Computed values

* HfZrSi2O8 [I-4m2]: PET-MAD-S 1.6+D3(BJ) (machine-learned potential) ΔE_mix vs. I41/amd HfSiO4 and I41/amd ZrSiO4 -0.087 meV atom⁻¹